Calculated properties

DD-RSH-CAM predicts that Au_Li in LiNbO3-type lithium tantalate has a nearest-neighbour distance d_NN of Au (neighbour: O), charge 0 of 2.19 Å and an off-centre displacement of the Au atom at charge 0 of 0.58 Å. DD-RSH-CAM gives interstitial Au in Zn2SnO4 (P4122) (remark: the guest may have taken a host atom's site; this charge state isn't settled) a nearest-neighbour distance d_NN of Au (neighbour: O), charge +5 of 1.95 Å, a nearest-neighbour distance d_NN of Au (neighbour: O), charge +4 of 1.97 Å and a nearest-neighbour distance d_NN of Au (neighbour: O), charge +3 of 1.98 Å. r2SCAN meta-GGA predicts that interstitial Au in alpha-Ga2O3 (R-3c) (remark: the guest may have taken a host atom's site) has a nearest-neighbour distance d_NN of Au (neighbour: O), charge +5 of 1.99 Å, a nearest-neighbour distance d_NN of Au (neighbour: O), charge +4 of 1.99 Å and a nearest-neighbour distance d_NN of Au (neighbour: O), charge +2 of 2.07 Å.